Simulation summary

Crystal; System; Theory; Remark; Lowest segregation energy, referenced to a substitutional site in bulk HfO2 (negative values favour segregation) [eV]
lanthanum replacing Hf at the (100) twin boundary in monoclinic HfO2; in charge state -1, with 1.10 nm² of boundary area per solute atom; PBEsol; "not checked against measurements; no finite-size charge correction"; -0.11